Computed values

rev-vdW-DF2 predicts that atomic O adsorbed on Al/Ni-terminated NiAl(110) precovered with 4.3 CO per nm² (0.94 nm² cell) has a d_min(O–Al), adsorbate O to surface Al of 1.81 angstrom and a d_min(O–Ni), adsorbate O to surface Ni of 2.02 angstrom.

r2SCAN+rVV10 predicts that RuO4 adsorbed on amorphous Al2O3 with 7.2 F per nm² (0.90 intact molecules per nm²) (remark: one small patch, and a learned potential made the glass; the surface is metastable, as it has a lower form) has a d_min(O_ads-Al_surf) of 1.98 angstrom and a largest change in Ru-O bond length on adsorption of 0.048 angstrom.

rev-vdW-DF2 predicts that O atom adsorbed on the Al-terminated Al3Ti(110) surface has a d_min(O–Al), adsorbate O to surface Al of 1.79 angstrom and a d_min(O–Ti), adsorbate O to surface Ti of 2.15 angstrom.

vdW-DF2 predicts that the clean Al(111) surface with adsorbed ethanol (0.91 intact molecules per nm²) has a d_min(O_ads-Al_surf) of 2.14 angstrom.

rev-vdW-DF2 gives H2O* on Al/Ir-terminated IrAl(110) a d_min(O–Al), adsorbate O to surface Al of 2.05 angstrom and an adsorbate O–H bond length of 0.98 angstrom.

r2SCAN+rVV10 gives CO2 adsorbed on a bare AlN(10-10) slab (1.08 intact molecules per nm²) a d_min(O_ads-Al_surf) of 1.98 angstrom, a d_min(C_ads-N_surf) of 1.38 angstrom and a largest change in C-O bond length on adsorption of 0.136 angstrom.

rev-vdW-DF2 predicts that SiO adsorbed on Al-terminated θ-CuAl2(001) has a d_min(O–Al), adsorbate O to surface Al of 1.93 angstrom, a d_min(Si–Al), adsorbate Si to surface Al of 2.45 angstrom, a d_min(Si–Cu), adsorbate Si to surface Cu of 2.53 angstrom and an adsorbate O–Si bond length of 1.79 angstrom.

rev-vdW-DF2 predicts that OSiO adsorbed on Al-terminated RuAl(100) has a d_min(O–Al), adsorbate O to surface Al of 1.77 angstrom and an adsorbate O–Si bond length of 1.66 angstrom.

rev-vdW-DF2 gives H2O* on Al/Rh-terminated RhAl(110) a d_min(O–Al), adsorbate O to surface Al of 2.08 angstrom and an adsorbate O–H bond length of 0.98 angstrom.

rev-vdW-DF2 predicts that CO2 adsorbed on Al/Co-terminated CoAl(110) has a d_min(O–Al), adsorbate O to surface Al of 1.91 angstrom, a d_min(O–Co), adsorbate O to surface Co of 2.22 angstrom, a d_min(C–Co), adsorbate C to surface Co of 1.88 angstrom, a d_min(C–Al), adsorbate C to surface Al of 2.28 angstrom and a longest intra-adsorbate O-C bond length of 1.34 angstrom.